{"formula": "MoCo3Si5", "sg": "P3m1", "case": "lattice parameters set to MoPt3Si5 values", "xc": "mBEEF", "remark": "doubtful: a control may not isolate what it is meant to, or may not be quite as described", "mean density of states in a window of roughly ±0.2 eV centred on E_F [states/eV per atom]": 0.388}
{"formula": "C6H6N2O2Te", "sg": "P-1", "case": "at 2 GPa", "xc": "DSH", "calculated minimum direct energy gap [eV]": 3.828}